amorphous SiO2 film surface with an areal OH density of 4.1/nm², reaction O-[C8H11O2Si]* + HfCp(NMe2)3 → O-Hf(C5H5)(NMe2)2* + [C8H11O2Si]NMe2 (HfCp(NMe2)3 = (cyclopentadienyl)tris(dimethylamido)hafnium) at a full inhibitor layer of trimethoxy(phenyl)silane (bound by SiPh(OMe)3 + H* → SiC8H11O2* + CH4O; 2.1 per nm²), less one molecule per cell,, 1.45 nm² cell by HSE06-D3(BJ)//r2SCAN+rVV10 (remark: not checked against measurements; an unconfirmed saddle; one patch of a glass that a learned potential made; the reference layer relaxed to a lower form; the slab has a lower form) => transition-state energy referenced to the reactants at infinite separation 0.83 eV, transition-state energy relative to the adsorbed state 2.04 eV
ZrHfO4 in P21, monoclinic, tungsten replacing hafnium, an ordered alloy by HSE => d_NN(W–O) at q = -1 2.07 angstrom, W dopant offset from the lattice site at q = -1 0.31 angstrom, d_NN(W–O) at q = -2 2.07 angstrom, W dopant offset from the lattice site at q = -2 0.53 angstrom, d_NN(W–O) at q = -3 2.03 angstrom, W dopant offset from the lattice site at q = -3 0.68 angstrom
KNbO3 perovskite, (001) film at -3% biaxial strain, space group P4mm, pseudocubic axes a ≤ b by PBEsol on r2SCAN+rVV10 geometries (remark: not checked against measurements) => average BEC of O along a -3.32 e, site-averaged b-axis Born effective charge of oxygen -3.32 e, average dynamical effective charge of oxygen in the c direction -2.35 e
underdense amorphous InGaZnO4 of density 4.75 g/cm³, Ga atom (bonded to 4 O; 3.66 Å from the defect) at interstitial H (charge +1; as a hydroxyl; nearest metals Ga at 2.5 Å, In at 2.8 Å, In at 2.9 Å, In at 3.0 Å and In at 3.0 Å) by r²SCAN (remark: not checked against measurements; a learned potential made the glass; includes a lasting rearrangement of the glass; without the cell's charged background, about 0.2 eV higher per unit of positive charge; with the core hole its sign may differ) => initial-state ΔBE(Ga 1s) vs. the Ga mean in the defect-free film -0.23 eV, initial-state Ga 1s core-level binding energy shift relative to the same atom in the defect-free structure 0.06 eV
the gas-phase reaction Cr(CO)5(py) → Cr(CO)4(py) + CO, py: pyridine by PBE0-D3(BJ) => initial-state Cr-C bond length for the ligand that is lost 1.884 angstrom, summed Wiberg-Mayer bond order to the departing ligand 0.80, reciprocal of the compliance constant of the bond that breaks 235 N/m, net Bader charge on the leaving group in the reactant -0.25 e, electronic dissociation energy with fragments kept at their geometries in the reactant 189 kJ mol⁻¹
reaction MoOCl4(g) + 4 SiH3CH3(g) → MoSi2(s) + 2 SiCl2(g) + CO(g) + 15/2 H2(g) + 3 CH3(g) by rev-vdW-DF2 (remark: this method missed its lab check, putting depositions too far uphill) => electronic reaction energy ΔE_r 7.74 eV, free energy change of the reaction at 200 °C, 1 bar of each gas 1.67 eV, free energy change of the reaction at 300 °C, 1 bar of each gas 0.60 eV, free energy change of the reaction at 400 °C, 1 bar of each gas -0.48 eV
gas-phase reaction B(OEt)3 → BH(OEt)2 + MeCHO by transition-state theory on ωB97M(2)//PBE0-D3(BJ) (remark: not checked against measurements) => log10 of the high-pressure-limit unimolecular rate constant k∞ in s⁻¹ at 200 °C -18.3, log10 of the high-pressure-limit unimolecular rate constant k∞ in s⁻¹ at 300 °C -12.6, log10 of the high-pressure-limit unimolecular rate constant k∞ in s⁻¹ at 400 °C -8.7
neutral B atom interacting with a neutral Pd atom in vacuum, lowest electronic state found, relative to the separate atoms by scalar-relativistic MP2 (remark: not checked against measurements; less sure, as one determinant describes the pair poorly) => two-body interaction energy at 0.7 Å separation 164.3 eV
one Mo atom on free-standing pristine monolayer 1H-WSe2, at 4% biaxial tension by HSE06+rVV10 on r2SCAN+rVV10 geometries (remark: not checked against measurements; may not be converged; assumes that the spin changes freely) => through-sheet diffusion barrier from the deepest site 3.21 eV
SiI2OC(CH3)(CHC(CH3)(O)) adsorbate on the Ni/Si-terminated (111) surface of NiSi by RPBE//rev-vdW-DF2 (remark: the same calculation in rev-vdW-DF2 missed its lab check; some starts fell apart, so it may be short-lived) => formation energy referenced to gas-phase CH4, H2O, SiH4, HI and H2 3.86 eV
shorted FeCAP made of (001)-oriented Pca21 Hf0.5Zr0.5O2 and Mo(110) electrodes, 8 cation planes thick, ordered alloy, bcc Mo strained to fit the film, abrupt single-domain model, polarization counted from cubic fluorite, with 1/6 O removed for each outermost cation at its top interface, polarized away from the top interface by LDA on r2SCAN+rVV10 geometries (remark: not checked against measurements) => n-type Schottky barrier shift at the top interface with respect to the stoichiometric case 0.06 eV
amorphous oxide of In and Zn in the atomic ratio 1:1, Zn atom (bonded to 4 O at 1.94 to 2.09 Å) (the lower in coupling of 2 such), defect-free, quenched sample 1 by r²SCAN (remark: such values missed their lab check; a learned potential made the glass) => ⁶⁷Zn quadrupolar coupling constant C_Q 16.0 MHz, quadrupole asymmetry parameter η 0.65
Al3Ru2 in I4/mmm, tetragonal, single Ru self-diffusion hop by the vacancy mechanism, 3.08 Å jump with fractional vector 0, -1, 0 by GGA-PBEsol (remark: not checked against measurements) => migration barrier 3.06 eV
amorphous Si40O40N18C10H14 cell representing SiOCN with 11 at.% H, one CO molecule, at one cell's bottleneck, in a ring of 9 Si, 3 C, 3 N and 3 O atoms, centred 2.23 Å from the nearest atom of the undisturbed glass, closest contact O to H 2.38 Å by transition-state theory on r2SCAN+rVV10 (remark: not checked against measurements; the glass is a bond-switching model; for the intact gas, which may also react with the glass; the barrier is only a lower bound for its path; uncertain by an order of magnitude or more; a real film may be far more permeable) => log10 of that cell's dilute-gas permeability in mol/(m s Pa) at 25 °C -27.3, log10 of that cell's dilute-gas permeability in mol/(m s Pa) at 200 °C -22.8, log10 of that cell's dilute-gas permeability in mol/(m s Pa) at 400 °C -20.4
interstitial Ru atom in amorphous hydrogenated silicon nitride, a-SiN:H, containing 20 at.% H, charge +4, Fermi level at mid-gap, mean over cells' lowest sites by r²SCAN (remark: not checked against measurements; the glass is a bond-switching model; charge or spin leaves the guest in some cells; an electronic state is unsure) => solution energy relative to bulk Ru 9.90 eV, solution energy with a gas-phase Ru atom as reference 3.63 eV
Si at the Σ3 (112)[1-10] symmetric tilt grain boundary in fcc Rh, one solute atom per 0.71 nm² by r²SCAN (remark: not checked against measurements) => surface binding energy of the solute relative to a substitutional site in bulk Rh, negative for binding, at the most stable site on either fracture surface -0.85 eV
OH⁻-induced Si–Si cleavage of Si(SiH3)2(OH)-SiH3 in water (cluster model for Si), 3 further explicit waters, etchant at 1 mol/L, associative path by ωB97M-V/C-PCM//B3LYP-D4 (remark: this method missed its lab check) => relative Gibbs energy of the post-reaction complex (25 °C, separated reactants as zero) -98.6 kJ mol⁻¹
non-crystalline In–Ga–Zn oxide with [In]:[Ga]:[Zn] = 1:1:2, O atom (neighbours Zn at 1.95 Å (which has 4 O), Zn at 1.99 Å (5 O), Zn at 2.06 Å (5 O), In at 2.16 Å (6 O)), defect-free, quenched sample 6 by r2SCAN ΔSCF (remark: not checked against measurements; a learned potential made the glass) => XPS chemical shift ΔE_b of the O 1s level relative to its mean in the defect-free film -0.42 eV
CoSi in P213, cubic, silicon interstitial by r²SCAN (remark: not checked against measurements; its lowest form is Si on Co's site plus Co interstitial) => defect formation energy (effective), E_f^eff, for the on-stoichiometry crystal at 300 °C 6.43 eV, binding energy of the complex (positive means attraction) for Si on Co's site and Co interstitial 1.89 eV
gas-phase reaction Hf(NMe2)4 → HfH(NMe2)3 + MeN=CH2 by transition-state theory on ωB97M-V//PBE0-D3(BJ) (remark: not checked against measurements; the saddle lies below the separated products) => log10 of the high-pressure-limit unimolecular rate constant k∞ in s⁻¹ at 200 °C -6.7, log10 of the high-pressure-limit unimolecular rate constant k∞ in s⁻¹ at 300 °C -3.3, log10 of the high-pressure-limit unimolecular rate constant k∞ in s⁻¹ at 400 °C -0.8
Ce-alloyed anatase TiO2 with 3 Ce on the Ti sublattice per 8 formula units, one quasi-random cell, stress-free, space group P1, the ideal anatase cell's axes a ≤ b, single domain at 0 K and fixed strain by GGA-PBEsol (remark: the same calculation in r2SCAN+rVV10 missed its lab check; the anatase cell is probably only metastable; the anatase cell is partly reconstructed; functionals give different forms of the anatase cell; functionals disagree on how polar it is) => smallest eigenvalue of the static dielectric tensor 21.8, middle eigenvalue of the static dielectric tensor 23.3, static dielectric constant κ along the highest-permittivity principal axis 40.7
O(2×2)/Ru(0001) surface with hcp-site O at 1/4 ML coverage, C atom (in C2H6N; bonded to 3 H and N; C-N 1.46 Å) of the adsorbed product of the step Hf(NMe2)4 → Hf(NMe2)3* + NMe2*, coverage 0.99 per nm² by RPBE ΔSCF on r2SCAN+rVV10 geometries (remark: its lab check passed, but had no case like this; the product may have lower forms) => C 1s XPS peak position on a Fermi-referenced binding-energy scale calibrated with one measured line 285.29 eV
gaseous Ni(CO)3(CNMe), name: tricarbonyl(methyl isocyanide)nickel by PBE0-D3(BJ)//ωB97X-D3(BJ) (remark: not checked against measurements; the double hybrid and the other functionals disagree; the ion is at best metastable) => anion vertical detachment energy 1.18 eV
noncentrosymmetric orthorhombic Pca2₁ polymorph of ZrO2, (001) film at -1% biaxial strain, uniform polarization reversal through the tetragonal structure by HSE06 on r2SCAN+rVV10 geometries => computed band gap (at the transition state) 5.88 eV